{"formula": "HfSbSe4", "sg": "C2/m", "xc": "r2SCAN-L", "density of states within about 0.2 eV of the Fermi level [states/eV per atom]": 0.335}